Ru(cyclo[C(CH(CH3)2)CHCHC(CH2)CHCH])(tmm) adsorbed on Ru(0001), tmm: trimethylenemethane by optB88-vdW//rev-vdW-DF2 (remark: the same calculation in rev-vdW-DF2 missed its lab check) -> E<sub>form</sub> (ref. Ru(s), CH<sub>4</sub>(g), H<sub>2</sub>(g)) 10.20 eV